| Formula | Symmetry | System | Theory | Remark | Result |
|---|---|---|---|---|---|
| fluorite calcium fluoride | - | Rh(Ca) defect, sublattice concentration 1/8 | r2SCAN+SOC | - | net magnetic moment of the simulation cell (spin only) 2.987 Bohr magnetons; maximum spin magnetic moment on a single atom 2.558 Bohr magnetons; maximum absolute local orbital moment 0.219 Bohr magnetons |
| Zr3Ti3GaBiSb | #174 | - | rSCAN | - | density of states within about 0.4 eV of the Fermi energy 0.495 states/eV per atom; mixing energy relative to Zr3Ti3GaSb2 and Zr3Ti3GaBi2 in the P-62m structure 1.275 meV atom⁻¹ |
| Zr4CN2 | #74 | - | vdW-DF-C09 | - | density of states within about 0.4 eV of the Fermi energy 0.333 states/eV per atom |
| La8RuIrPt2 | #10 | Ru(Pt)^0 defect, 24-atom supercell | r²SCAN | - | average outward displacement of the defect's nearest neighbors -0.104 Å; largest displacement magnitude among host-lattice atoms 0.199 Å |
| Li5PbNb2O8 | #3 | pair in the far arrangement | SCAN | - | calculated largest spacing between adjacent energy levels near the Fermi level 1.669 eV; calculated gap between the highest occupied and lowest unoccupied levels 0.193 eV |
| CsZnAs | #12 | - | GGA-PBEsol | - | enthalpy of formation -0.40 eV atom⁻¹ |
| GaAl3N3As | #156 | Vac(As)^0 defect, 32-atom supercell | HISS | - | density of states within about 0.4 eV of the Fermi energy 0.120 states/eV per atom |
| V4Mo5(110) slab | #139 | 19.4 Å thick film | r2SCAN+SOC | doubtful: it includes the strain energy of another functional's geometry | surface formation energy 2.85 J m-2 |
| Sr2MoAlO6 | #225 | - | LDA | - | density of states within about 0.4 eV of the Fermi energy 0.399 states/eV per atom; spin polarization P close to the Fermi level 28.61 %; maximum spin magnetic moment on a single atom 0.514 Bohr magnetons |
| MgRuRhSi(110) slab | #216 | 8.4 Å thick film | AM05 | doubtful: it includes the strain energy of another functional's geometry | surface formation energy 2.10 J m-2 |
| BaMgAg | #62 | - | GGA-PBEsol | - | bulk modulus B0 29 GPa |
| Mg4TeSeCl4 | #12 | - | LDA | - | mixing energy relative to Mg2TeCl2 and Mg2SeCl2 in the P-3m1 structure 14.04 meV atom⁻¹ |